{"formula": "La2GeTe4", "sg": "Cc", "xc": "r²SCAN+rVV10", "density [g/cm³]": 6.37, "E_hull (compound itself excluded from the hull) [meV/atom]": 51, "cohesive energy E_c [eV atom⁻¹]": 4.57}
{"formula": "NaNi3O6", "sg": "Cmcm", "xc": "r²SCAN+U+rVV10", "density [g/cm³]": 4.34, "E_hull (compound itself excluded from the hull) [meV/atom]": 33}
{"formula": "La2Nb2O7", "sg": "Fd-3m", "xc": "DFT (r2SCAN)", "density [g/cm³]": 6.30, "E_hull (compound itself excluded from the hull) [meV/atom]": 92, "cohesive energy E_c [eV atom⁻¹]": 6.94, "total density of states (TDOS) at E_F [per eV per atom]": 0.04}
{"formula": "InAlSnO4", "sg": "C2/m", "xc": "r²SCAN+rVV10", "density [g/cm³]": 5.54, "E_hull (compound itself excluded from the hull) [meV/atom]": 72, "cohesive energy E_c [eV atom⁻¹]": 5.27}
{"formula": "BaCuO2", "sg": "C2", "xc": "r²SCAN+U+rVV10", "density [g/cm³]": 5.42, "E_hull (compound itself excluded from the hull) [meV/atom]": 286}
{"formula": "Ca4BiSbTe", "sg": "I212121", "xc": "optB86b-vdW", "density [g/cm³]": 4.85, "E_hull (compound itself excluded from the hull) [meV/atom]": 1}
{"formula": "GeMo2N4", "sg": "Fdd2", "xc": "DFT (r2SCAN)", "density [g/cm³]": 7.05, "E_hull (compound itself excluded from the hull) [meV/atom]": 41, "cohesive energy E_c [eV atom⁻¹]": 5.29, "total density of states (TDOS) at E_F [per eV per atom]": 0.18}
{"formula": "AuSnF3", "sg": "P-1", "xc": "r²SCAN+rVV10", "density [g/cm³]": 7.82, "E_hull (compound itself excluded from the hull) [meV/atom]": 59, "cohesive energy E_c [eV atom⁻¹]": 4.04, "total density of states (TDOS) at E_F [per eV per atom]": 0.06}
{"formula": "NbCu4", "sg": "C2/m", "xc": "DFT (r2SCAN)", "density [g/cm³]": 8.96, "E_hull (compound itself excluded from the hull) [meV/atom]": 61, "cohesive energy E_c [eV atom⁻¹]": 4.35, "total density of states (TDOS) at E_F [per eV per atom]": 0.42}
{"formula": "Cr(BF4)F2", "sg": "C2/m", "xc": "r²SCAN+U", "density [g/cm³]": 3.03, "E_hull (compound itself excluded from the hull) [meV/atom]": 20}
{"formula": "CuIn2Ge2N5", "sg": "Pbcn", "xc": "DFT (r2SCAN)", "density [g/cm³]": 6.25, "E_hull (compound itself excluded from the hull) [meV/atom]": 58, "cohesive energy E_c [eV atom⁻¹]": 4.10}
{"formula": "Ca2Bi2(AsO4)(PO4)2Cl", "sg": "P1", "xc": "DFT (r2SCAN)", "density [g/cm³]": 4.76, "E_hull (compound itself excluded from the hull) [meV/atom]": 43, "cohesive energy E_c [eV atom⁻¹]": 4.95}
{"formula": "In2IrO5", "sg": "C2/m", "xc": "DFT (r2SCAN)", "density [g/cm³]": 8.56, "E_hull (compound itself excluded from the hull) [meV/atom]": 119, "cohesive energy E_c [eV atom⁻¹]": 4.66}
{"formula": "Na2TcPb", "sg": "F-43m", "xc": "DFT (r2SCAN)", "density [g/cm³]": 6.41, "E_hull (compound itself excluded from the hull) [meV/atom]": 634, "cohesive energy E_c [eV atom⁻¹]": 2.36, "total density of states (TDOS) at E_F [per eV per atom]": 0.05}
{"formula": "Ba2Ti2Te5", "sg": "Pm", "xc": "DFT (r2SCAN)", "density [g/cm³]": 5.39, "E_hull (compound itself excluded from the hull) [meV/atom]": 81, "cohesive energy E_c [eV atom⁻¹]": 4.09, "total density of states (TDOS) at E_F [per eV per atom]": 0.26}
{"formula": "MoSbS4", "sg": "P1", "xc": "r²SCAN+rVV10", "density [g/cm³]": 4.49, "E_hull (compound itself excluded from the hull) [meV/atom]": 59, "cohesive energy E_c [eV atom⁻¹]": 4.09}
{"formula": "Sr3Mo2Al3", "sg": "Pmm2", "xc": "DFT (r2SCAN)", "density [g/cm³]": 3.68, "E_hull (compound itself excluded from the hull) [meV/atom]": 73, "cohesive energy E_c [eV atom⁻¹]": 3.59, "total density of states (TDOS) at E_F [per eV per atom]": 0.64}
{"formula": "V2SiSe5", "sg": "P-1", "xc": "r²SCAN+rVV10", "density [g/cm³]": 4.91, "E_hull (compound itself excluded from the hull) [meV/atom]": 42, "cohesive energy E_c [eV atom⁻¹]": 4.30, "total density of states (TDOS) at E_F [per eV per atom]": 0.17}
{"formula": "Mg2SnMoSe6", "sg": "P-1", "xc": "r²SCAN+rVV10", "density [g/cm³]": 5.28, "E_hull (compound itself excluded from the hull) [meV/atom]": 77, "cohesive energy E_c [eV atom⁻¹]": 3.80, "total density of states (TDOS) at E_F [per eV per atom]": 0.20}
{"formula": "Rb3Na2SiP3", "sg": "Cmce", "xc": "LAK", "density [g/cm³]": 2.87, "E_hull (compound itself excluded from the hull) [meV/atom]": -4}
{"formula": "LiMgGaAlPbBi", "sg": "Pm", "xc": "DFT (r2SCAN)", "density [g/cm³]": 6.02, "E_hull (compound itself excluded from the hull) [meV/atom]": 107, "cohesive energy E_c [eV atom⁻¹]": 2.63, "total density of states (TDOS) at E_F [per eV per atom]": 0.26}
{"formula": "MnGaO3", "sg": "Pnma", "xc": "DFT (r2SCAN)", "density [g/cm³]": 5.51, "E_hull (compound itself excluded from the hull) [meV/atom]": 54, "cohesive energy E_c [eV atom⁻¹]": 4.94}
{"formula": "NiW2O7", "sg": "P21", "xc": "r²SCAN+U+rVV10", "density [g/cm³]": 8.09, "E_hull (compound itself excluded from the hull) [meV/atom]": 101}
{"formula": "MgIrAs2Se6", "sg": "P21", "xc": "r²SCAN+rVV10", "density [g/cm³]": 6.01, "E_hull (compound itself excluded from the hull) [meV/atom]": 67, "cohesive energy E_c [eV atom⁻¹]": 3.63}
{"formula": "Sr2PtPI", "sg": "R3m", "xc": "r²SCAN+rVV10", "density [g/cm³]": 6.29, "E_hull (compound itself excluded from the hull) [meV/atom]": 23, "cohesive energy E_c [eV atom⁻¹]": 4.46, "total density of states (TDOS) at E_F [per eV per atom]": 0.21}
{"formula": "CaYPTe", "sg": "R3m", "xc": "r²SCAN+rVV10", "density [g/cm³]": 4.41, "E_hull (compound itself excluded from the hull) [meV/atom]": 113, "cohesive energy E_c [eV atom⁻¹]": 4.95}
{"formula": "Zn2GeO3", "sg": "C2/c", "xc": "DFT (r2SCAN)", "density [g/cm³]": 5.11, "E_hull (compound itself excluded from the hull) [meV/atom]": 54, "cohesive energy E_c [eV atom⁻¹]": 4.07}
{"formula": "ZnSi2Bi2", "sg": "I41/amd", "xc": "r²SCAN+rVV10", "density [g/cm³]": 6.48, "E_hull (compound itself excluded from the hull) [meV/atom]": 253, "cohesive energy E_c [eV atom⁻¹]": 3.03, "total density of states (TDOS) at E_F [per eV per atom]": 0.15}
{"formula": "LaYSnSe5", "sg": "Pbam", "case": "without spin polarization", "xc": "r²SCAN+rVV10", "density [g/cm³]": 6.22, "cohesive energy E_c [eV atom⁻¹]": 4.78, "total density of states (TDOS) at E_F [per eV per atom]": 0.049}
{"formula": "Sn", "sg": "P6/mmm", "case": "no spin", "measured": "Sn (white, tetragonal, I41/amd): density = 7.31 g/cm³ (298 K)", "xc": "r²SCAN+U+rVV10", "density [g/cm³]": 7.29, "total density of states (TDOS) at E_F [per eV per atom]": 0.464}
{"formula": "SrLaCuMnO6", "sg": "R3", "xc": "r²SCAN+U", "density [g/cm³]": 6.44, "E_hull (compound itself excluded from the hull) [meV/atom]": 43}
{"formula": "InTeSe2", "sg": "P42212", "xc": "r²SCAN+rVV10", "density [g/cm³]": 5.27, "cohesive energy E_c [eV atom⁻¹]": 2.94}